crystal, space group, case, method, calculated largest gap near EF [eV], calculated gap between the highest occupied and lowest unoccupied levels [eV]
CdHg4As2I4, "P2_1, monoclinic", "neutral point defect V(As) (site 1 of 2), supercell of 44 atoms", HSE06, 1.358, 0.000
Cs2Na3LiAs2, Pm, "neutral Li vacancy, 32-atom cell", r2SCAN, 0.789, 0.000